{"formula": "Rh7Ca4Sb6", "sg": "Im-3m, No. 229", "xc": "r2SCAN", "average volume per atom [Å³ per atom]": 20}
{"formula": "HfFe8Mn7La8Ca8O48", "sg": "P1, No. 1", "xc": "r²SCAN+U", "average volume per atom [Å³ per atom]": 11}
{"formula": "ordered Ga0.875Al0.125P", "sg": "F-43m, No. 216", "case": "vanadium-for-Ga substitution", "xc": "r²SCAN, against HSE06's band edges", "defect donor level below the conduction band edge [eV]": 2.20, "acceptor level above the VBM [eV]": 1.78, "deepest defect transition level, from the nearer of the VBM and CBM [eV]": 0.49}
{"formula": "SnIr4Mg3", "sg": "Im-3m, No. 229", "xc": "r2SCAN", "ρ_calc [g/cm3]": 13.14, "E_hull (compound itself excluded from the hull) [meV atom⁻¹]": 11, "E_coh [eV per atom]": 5.02, "electronic DOS g(EF) [per eV per atom]": 0.29}
{"formula": "V3B2", "sg": "P4/mbm, No. 127", "xc": "r2SCAN", "formation energy from the elements [eV per atom]": -0.8, "lab value": "formation enthalpy -303.76 kJ/mol (298 K)"}
{"formula": "Co5Mn", "sg": "P-62m, No. 189", "xc": "r2SCAN", "formation energy from the elements [eV per atom]": 0.1}
{"formula": "Rb2SrSe2O6", "sg": "R-3m, No. 166", "xc": "r²SCAN+rVV10", "formation energy from the elements [eV per atom]": -1.8}
{"formula": "Be3SrO4", "sg": "P-62c, No. 190", "xc": "r²SCAN+rVV10, averaged at 300 K", "average effective mass of holes [mₑ]": 1.97}
{"formula": "NiZrGe2", "sg": "Pbam, No. 55", "case": "(110) face, no spin", "xc": "r2SCAN", "surface formation energy [J m-2]": 1.4}
{"formula": "AcLiN", "sg": "P4/nmm, No. 129", "case": "(110) face", "xc": "r2SCAN", "remark": "on (110), C next to Ac, H to N", "r2SCAN dissociative adsorption energy of CH4 (adjacent fragments) [eV]": 0.23}
{"formula": "SnSc5", "sg": "Cmcm, No. 63", "case": "(010) face", "xc": "r2SCAN", "adsorption energy of intact N2 (r²SCAN) [eV]": -4.49}
{"formula": "Li5Mn6O12", "sg": "P1", "case": "neutral O vacancy, O-rich", "xc": "r²SCAN+U", "defect formation enthalpy ΔHf [eV]": 2.9}
{"formula": "Zn3Au6Sr2", "sg": "R-3c, No. 167", "case": "(11-26) face", "xc": "r2SCAN", "remark": "on (11−26), O next to Sr, H to Au", "kinetic barrier to dissociation of surface-bound H2O with the r2SCAN meta-GGA [eV]": 0.54, "r2SCAN dissociative adsorption energy of H2O (adjacent fragments) [eV]": -1.01, "TS energy for H2O bond scission calculated with the r2SCAN meta-GGA [eV]": -0.243}
{"formula": "MnZr3P8O28", "sg": "P1, No. 1", "xc": "HSE06", "calculated min. direct gap [eV]": 3.46}
{"formula": "RhTa8", "sg": "R-3, No. 148", "xc": "r2SCAN", "incompressibility [GPa]": 213}
{"formula": "tetragonal InAgSe2", "xc": "HSE06", "calculated bandgap energy [eV]": 0.9, "lab value": "band gap 1.18 eV"}
{"formula": "Y4Pt2GeAs", "sg": "Pm", "xc": "r2SCAN", "formation energy from the elements [eV per atom]": -1.3}
{"formula": "AgRuSc2", "sg": "Fm-3m, No. 225", "case": "(110) face", "xc": "r²SCAN+rVV10", "work function [eV]": 4.0}
{"formula": "NaInW2O8", "sg": "P2/c", "xc": "r2SCAN", "ρ_calc [g/cm3]": 7.11, "E_hull (compound itself excluded from the hull) [meV atom⁻¹]": -33, "E_coh [eV per atom]": 5.76, "lab value": "density 7.13 g/cm³"}
{"formula": "VCr2Li3O6", "sg": "C2/m, No. 12", "xc": "HSE06", "calculated min. direct gap [eV]": 3.13}
{"formula": "PtNbGe", "sg": "Pnma, No. 62", "case": "(210) face", "xc": "r2SCAN", "remark": "on (210), C next to Nb, H to Pt", "r2SCAN dissociative adsorption energy of CH4 (adjacent fragments) [eV]": 0.08}
{"formula": "Cu2MoO5", "sg": "C2/m", "xc": "r2SCAN", "maximum local magnetic moment [μB]": 0.63, "magnetization [T]": 0.00, "FM stabilisation energy against the most favourable competing order [meV per magnetic atom]": -13}
{"formula": "trigonal Te", "sg": "P3121", "xc": "r²SCAN+rVV10", "ρ_calc [g/cm3]": 6.19, "E_coh [eV per atom]": 2.51, "lab value": "density 6.2 g/cm³ (A8, 293 K), cohesive energy 46 kcal/mol (0 K)"}
{"formula": "K2ZnO2", "sg": "Ibam", "case": "(010) surface", "xc": "HSE06, as a correction to r²SCAN+rVV10", "HSE06 ionization potential of the most stable surface [eV]": 3.41, "electron affinity χ calculated with HSE06 [eV]": -0.41}
{"formula": "PdBaAs2", "sg": "Cmcm, No. 63", "case": "(131) face", "xc": "r2SCAN", "work function [eV]": 3.6}
{"formula": "SrAs2O6", "sg": "P-31m, No. 162", "xc": "r²SCAN+rVV10", "electron band mass [mₑ]": 0.48}
{"formula": "InCuTh", "sg": "F-43m, No. 216", "xc": "PBEsol", "average volume per atom [Å³ per atom]": 24}
{"formula": "CdAlAsSe", "sg": "R3m", "case": "neutral Se vacancy, Se-rich", "xc": "r²SCAN+rVV10", "defect formation enthalpy ΔHf [eV]": 2.6}
{"formula": "ordered CuAlTe0.5Se1.5", "sg": "C2, No. 5", "xc": "r2SCAN", "G-modulus [GPa]": 30, "modulus of elasticity [GPa]": 79}
{"formula": "Ag16Ga7B8AsS32", "sg": "I-4", "xc": "r²SCANh", "average volume per atom [Å³ per atom]": 19}
{"formula": "ordered Ir2In0.9375Al0.0625B2", "sg": "C2/m, No. 12", "xc": "r2SCAN", "average volume per atom [Å³ per atom]": 13}
{"formula": "Sc3Mg3Pt2", "sg": "P-62m", "case": "(20-21) surface", "xc": "r2SCAN", "surface formation energy [J m-2]": 1.2}